Simulation summary

## MnSnF4 (C2/c)
PBE+U results
heat of formation: -2.7 eV per atom

## CuIn5Se8 (F-43m)
SevenNet-l3i5 (machine-learned potential) results
heat of formation: -0.5 eV per atom

## MoW2O9 (P4/mmm)
DFT (PBEsol) results
heat of formation: -2.1 eV per atom

## CdRuFe2 (Fm-3m)
DFT (PBEsol) results
heat of formation: 0.4 eV per atom

## Li2CuClBr2 (P3m1)
rSCAN results
remark: doubtful: it includes the strain energy of another functional's geometry
heat of formation: -1.4 eV per atom

## Pb2MnN2 (I4/mmm)
DFT (PBEsol) results
remark: doubtful: it includes the strain energy of another functional's geometry
heat of formation: 0.6 eV per atom

## Ba3ZrHf2O9 (P4/mmm)
SevenNet-0 (machine-learned potential) results
heat of formation: -3.4 eV per atom

## InScN2 (R-3m)
DFT (PBE) results
heat of formation: -1.0 eV per atom

## Ga2NAs (Cm)
DFT (PBEsol) results
heat of formation: -0.2 eV per atom

## MoRe3S4Se4 (Pm)
DFT-LDA results
remark: doubtful: it includes the strain energy of another functional's geometry
heat of formation: -0.5 eV per atom

## In2Pd (R3m)
SevenNet-0 (machine-learned potential) results
heat of formation: -0.3 eV per atom

## Ti3VC2N2 (R3m)
r2SCAN meta-GGA results
heat of formation: -1.4 eV per atom